Formula, Space group, Method, Remark, net magnetic moment μ [μB/atom]
Ag6SnF12, R-3, r2SCAN+rVV10, the magnetic order is undecided, 0.11